Computed values

* monoclinic zirconium(IV) oxide [P2$_1$/c], nitrogen–strontium defect pair (N$_\text{O}$–Sr$_\text{Zr}$): r2SCAN lowest energy found at a separation of 3.88 Å relative to the nearest-neighbor pair (charge state -3) -0.37 eV, lowest energy found at a separation of 4.05 Å relative to the nearest-neighbor pair (charge state -3) -0.34 eV, lowest energy found at a separation of 4.27 Å relative to the nearest-neighbor pair (charge state -3) -0.34 eV, lowest energy found at a separation of 4.4 Å relative to the nearest-neighbor pair (charge state -3) -0.38 eV, lowest energy found at a separation of 4.47 Å relative to the nearest-neighbor pair (charge state -3) -0.33 eV, lowest energy found at a separation of 4.52 Å relative to the nearest-neighbor pair (charge state -3) -0.15 eV
* alpha-aluminum(III) oxide, chlorine–hafnium defect pair (Cl$_\text{O}$–Hf$_\text{Al}$): r2SCAN lowest energy found at a separation of 3.22 Å relative to the nearest-neighbor pair (charge state +2) -0.25 eV, lowest energy found at a separation of 3.43 Å relative to the nearest-neighbor pair (charge state +2) -0.23 eV, lowest energy found at a separation of 3.56 Å relative to the nearest-neighbor pair (charge state +2) -0.11 eV, lowest energy found at a separation of 3.86 Å relative to the nearest-neighbor pair (charge state +2) -0.06 eV, lowest energy found at a separation of 4.16 Å relative to the nearest-neighbor pair (charge state +2) -0.05 eV, lowest energy found at a separation of 4.33 Å relative to the nearest-neighbor pair (charge state +2) -0.08 eV
* diamond-cubic germanium, aluminum–indium defect pair (Al$_\text{Ge}$–In$_\text{Ge}$): r2SCAN lowest energy found at a separation of 4.01 Å relative to the nearest-neighbor pair (charge state -2) -0.49 eV, lowest energy found at a separation of 4.71 Å relative to the nearest-neighbor pair (charge state -2) -0.55 eV, lowest energy found at a separation of 5.68 Å relative to the nearest-neighbor pair (charge state -2) -0.56 eV
* C-type scandium sesquioxide, oxygen divacancy (V$_\text{O}$–V$_\text{O}$): r2SCAN lowest energy found at a separation of 3.63 Å relative to the nearest-neighbor pair (charge state +4) 0.12 eV, lowest energy found at a separation of 5.55 Å relative to the nearest-neighbor pair (charge state +4) -0.21 eV, lowest energy found at a separation of 5.95 Å relative to the nearest-neighbor pair (charge state +4) -0.34 eV